First-principles data

Bi2 Sb1 Sc6 Te3 (C2/m, monoclinic); r²SCAN+SOC; near-Fermi-level density of states (DOS, window half-width ≈ 0.4 eV) 0.578 states/eV per atom
Al2 Ir1 Mn2 Pt1 Rh2 (P-4m2, tetragonal), P-4m2 configuration, 67% heteroatomic pairs; GGA-PBEsol; near-Fermi-level density of states (DOS, window half-width ≈ 0.4 eV) 0.393 states/eV per atom; DOS spin polarization near EF 47.30 %; maximum site-projected spin moment 3.603 μ_B; relative energy taking the P-4m2 atomic ordering with 100% unlike-species pairs as zero 8.645 meV per atom
Co7 Cu1 Nb1 Ta3 (P3m1, trigonal), sheared by +4.5% between the [1-100] and [0001] axes; r²SCAN; near-Fermi-level density of states (DOS, window half-width ≈ 0.4 eV) 1.076 states/eV per atom; DOS spin polarization near EF -2.65 %; maximum site-projected spin moment 1.463 μ_B
Zr4NiGa (P4/mcc), at 6 GPa; GGA-PBEsol; near-Fermi-level density of states (DOS, window half-width ≈ 0.4 eV) 1.159 states/eV per atom
Ba5Ga5Sn (P-6m2), +1.2% biaxial strain in the (0001) plane; r²SCAN; near-Fermi-level density of states (DOS, window half-width ≈ 0.4 eV) 0.360 states/eV per atom; total energy per atom referenced to zero strain 2.059 meV per atom; average of the two in-plane principal stresses (tension taken as positive) 0.652 GPa
Au5 In1 Pd6 (P2/m, monoclinic), lattice parameters set to Pd6Au5Ag values; rev-vdW-DF2; near-Fermi-level density of states (DOS, window half-width ≈ 0.4 eV) 0.576 states/eV per atom
Ge4 Ni1 (P3121, trigonal); BEEF-vdW; near-Fermi-level density of states (DOS, window half-width ≈ 0.4 eV) 0.384 states/eV per atom
VZr5C6 (C2/m), on the lattice of HfZr5C6; HSE; near-Fermi-level density of states (DOS, window half-width ≈ 0.4 eV) 0.185 states/eV per atom
Hf2RuAl3 (P63/mmc), +3.6% uniaxial strain along [11-20], other dimensions held; HSEsol; near-Fermi-level density of states (DOS, window half-width ≈ 0.4 eV) 0.534 states/eV per atom; total energy per atom referenced to zero strain 15.81 meV per atom; σ_uniaxial (tensile > 0) 8.402 GPa
N3 Pt2 Sb1 (P21, monoclinic); GGA-PBEsol; near-Fermi-level density of states (DOS, window half-width ≈ 0.4 eV) 0.246 states/eV per atom
Ir1 Mn1 Pt6 (I4/mmm, tetragonal), ε_biax = +1.2% in the (001) plane; r²SCAN+rVV10; near-Fermi-level density of states (DOS, window half-width ≈ 0.4 eV) 0.994 states/eV per atom; maximum site-projected spin moment 4.279 μ_B
Ge4 Ni4 Ti3 (Immm, orthorhombic); rVV10; near-Fermi-level density of states (DOS, window half-width ≈ 0.4 eV) 0.619 states/eV per atom
C1 Pb4 Si7 (Pm, monoclinic), lattice parameters set to Sn4Si7C values; SG4; near-Fermi-level density of states (DOS, window half-width ≈ 0.4 eV) 0.232 states/eV per atom
CoCu6Al7 (P2/m); BEEF-vdW; near-Fermi-level density of states (DOS, window half-width ≈ 0.4 eV) 0.267 states/eV per atom
ZrAuSn (Pnma), on the lattice of ZrCuSn; r²SCAN; near-Fermi-level density of states (DOS, window half-width ≈ 0.4 eV) 0.378 states/eV per atom
Ag1 Cd1 Ti4 (Pmmn, orthorhombic); DFT-LDA; near-Fermi-level density of states (DOS, window half-width ≈ 0.4 eV) 0.864 states/eV per atom
Nb5Si3 (I4/mcm), -3.6% biaxial strain in the (110) plane; r²SCAN; near-Fermi-level density of states (DOS, window half-width ≈ 0.4 eV) 0.390 states/eV per atom; total energy per atom referenced to zero strain 58.09 meV per atom; average of the two in-plane principal stresses (tension taken as positive) -16.96 GPa
Pt3 Se7 Te1 Ti1 (Cm, monoclinic), ε_biax = -0.8% in the (001) plane; DFT-LDA; near-Fermi-level density of states (DOS, window half-width ≈ 0.4 eV) 0.280 states/eV per atom
Ta8Ru3Zn (P4/mmm); r²SCAN; near-Fermi-level density of states (DOS, window half-width ≈ 0.4 eV) 0.714 states/eV per atom; arithmetic mean of the Voigt and Reuss shear moduli 57.91 GPa; Young's modulus E in the Hill approximation 160.4 GPa; stiffness matrix element C11 285.1 GPa; stiffness matrix element C12 262.1 GPa; stiffness matrix element C13 171.8 GPa
La2 Pd1 Pt1 Y3 (P-1, triclinic), ε_biax = +0.75% in the (001) plane; GGA-PBEsol; near-Fermi-level density of states (DOS, window half-width ≈ 0.4 eV) 1.162 states/eV per atom; total energy per atom referenced to zero strain 0.831 meV per atom; average of the two in-plane principal stresses (tension taken as positive) 0.630 GPa
NiCu6Al7 (P2/m); r²SCAN+rVV10 (remark: doubtful); near-Fermi-level density of states (DOS, window half-width ≈ 0.4 eV) 0.210 states/eV per atom
In4Al2N5Sb (P3m1); DFT-LDA; near-Fermi-level density of states (DOS, window half-width ≈ 0.4 eV) 0.146 states/eV per atom
LaY5Sb6 (C2/m), +4.5% shear strain between [100] and [010]; AM05; near-Fermi-level density of states (DOS, window half-width ≈ 0.4 eV) 0.175 states/eV per atom
VZn7 (Fm-3m); GGA-PBEsol; near-Fermi-level density of states (DOS, window half-width ≈ 0.4 eV) 0.429 states/eV per atom